{"formula": "rhombohedral GeSiCSn", "sg": "R3m, #160", "case": "+1.2% (10-10) biaxial strain", "xc": "PBE", "DOS within ~0.2 eV of E_F [states/eV per atom]": 0.244, "strain energy E_s [meV per atom]": 2.674, "average of the two in-plane principal stresses (tension taken as positive) [GPa]": 1.908}
{"formula": "monoclinic ordered Mg0.25Cd0.5Zn0.25Te", "sg": "Cm, #8", "xc": "TPSS", "remark": "doubtful: it includes the strain energy of another functional's geometry", "formation enthalpy [eV atom⁻¹]": -0.53}
{"formula": "PbSi2Ge3", "sg": "P3m1", "xc": "PET-OMat-S (machine-learned potential)", "remark": "without LO-TO splitting", "top zone-centre optical mode [1/cm]": 366}
{"formula": "rhombohedral Mo6W", "sg": "R-3, #148", "case": "-1% (0001) biaxial strain", "xc": "PBE", "DOS within ~0.2 eV of E_F [states/eV per atom]": 0.597}
{"formula": "ScGaN2", "sg": "P3m1", "xc": "PBE", "elastic tensor component C33 [GPa]": 196.4, "elastic tensor component C44 [GPa]": 52.41, "ν (Hill average)": 0.323, "isotropic aggregate V_P [km/s]": 7.058, "speed of sound (shear waves, polycrystal) [km/s]": 3.607, "Θ_D (elastic) [K]": 508.8}
{"formula": "orthorhombic ordered Hg0.5Zn0.5S0.5Se0.5", "sg": "Pmm2, #25", "xc": "Stillinger-Weber (force field)", "Hill shear modulus [GPa]": 26.93, "E_Hill [GPa]": 71.55, "ν (Hill average)": 0.328, "isotropic aggregate V_P [km/s]": 4.015, "speed of sound (shear waves, polycrystal) [km/s]": 2.029, "Θ_D (elastic) [K]": 235.0}
{"formula": "monoclinic ordered Ta0.2Nb0.8N", "sg": "Cm, #8", "case": "-3% uniaxial deformation along [001], cell otherwise fixed", "xc": "PBEsol", "DOS within ~0.2 eV of E_F [states/eV per atom]": 0.116, "strain energy E_s [meV per atom]": 24.06, "uniaxial tensile stress (negative in compression) [GPa]": -24.27}
{"formula": "tetragonal BiAgO2", "sg": "P4mm, #99", "xc": "PBE+D3(BJ)", "V/N [Å³/atom]": 15.2}
{"formula": "trigonal AuLi2Cl3", "sg": "P-3m1, #164", "xc": "PBE", "directionally averaged hole effective mass (harmonic mean) [m₀]": 1.216}
{"formula": "orthorhombic ordered In0.75Ga0.25", "sg": "Cmmm, #65", "case": "-4.5% (100) biaxial strain", "xc": "r2SCAN", "DOS within ~0.2 eV of E_F [states/eV per atom]": 0.435, "mean magnitude of the group velocity on the Fermi surface [10⁵ m/s]": 11.48, "average of the two in-plane principal stresses (tension taken as positive) [GPa]": -1.053}
{"formula": "tetragonal WCuPb2O6", "sg": "I4/m, #87", "case": "uniaxial strain ε = +3% along [001]", "xc": "PBEsol", "V/N [Å³/atom]": 12.8}
{"formula": "rhombohedral ordered Mg0.5Zn0.5HfO3", "sg": "R3, #146", "xc": "r2SCAN", "computed lowest direct bandgap [eV]": 5.308}
{"formula": "trigonal ordered Mg0.5Zn0.5O", "sg": "P3m1, #156", "xc": "PBE", "static dielectric constant ε_0": 7.9}
{"formula": "orthorhombic VTi2HfO8", "sg": "Cmmm, #65", "case": "+0.8% (010) biaxial strain", "xc": "LDA", "cell parameter a [Å]": 6.535, "b [Å]": 6.486, "c lattice constant [Å]": 5.979, "volumetric mass density [g cm⁻³]": 5.938, "average nearest-neighbor distance ⟨d_NN⟩ [Å]": 1.935, "smallest first-neighbour distance of vanadium [Å]": 1.897}
{"formula": "orthorhombic TaYCa2F12", "sg": "C222, #21", "xc": "BLYP", "remark": "doubtful: it includes the strain energy of another functional's geometry", "formation enthalpy [eV atom⁻¹]": -3.82}
{"formula": "CuTlSe2", "sg": "I-42d", "case": "-0.75% biaxial strain in the (001) plane", "xc": "MACE-MPA-0 (machine-learned potential)", "strain energy E_s [meV per atom]": 0.367, "average of the two in-plane principal stresses (tension taken as positive) [GPa]": -0.294}
{"formula": "HfZrS4", "sg": "I-4m2", "xc": "rev-vdW-DF2", "V/N [Å³/atom]": 22.9}
{"formula": "ZrO2", "sg": "Pca21", "xc": "PBEsol", "maximum first-shell O–neighbour separation r_max [Å]": 2.250}
{"formula": "monoclinic V2AgLiCs4O8", "sg": "Cm, #8", "case": "uniaxial strain ε = +3% along [100]", "xc": "HSE06", "computed bandgap [eV]": 4.65}
{"formula": "cubic ordered GaSb0.75P0.25", "sg": "P-43m, #215", "xc": "PBEsol", "remark": "doubtful: the gap is so narrow that the bands may be crossed or inverted", "computed lowest direct bandgap [eV]": 0.096}
{"formula": "WO2", "sg": "P21/c", "case": "on the lattice of TiO2", "xc": "PBE", "average nearest-neighbor distance ⟨d_NN⟩ [Å]": 2.081, "average distance from the W site to its 7 nearest neighbors [Å]": 2.138}
{"formula": "tetragonal Zr2HfGeO8", "sg": "P-4m2, #115", "case": "at 10 gigapascals", "xc": "HSE06@PBE", "computed bandgap [eV]": 2.50}
{"formula": "hexagonal SnCs4PBr3", "sg": "P-6m2, #187", "xc": "r2SCAN+rVV10", "remark": "doubtful", "DOS within ~0.2 eV of E_F [states/eV per atom]": 0.187}
{"formula": "monoclinic ordered Ta0.5Nb0.5W", "sg": "P2/m, #10", "case": "-2% (001) biaxial strain", "xc": "PBEsol", "V/N [Å³/atom]": 16.2}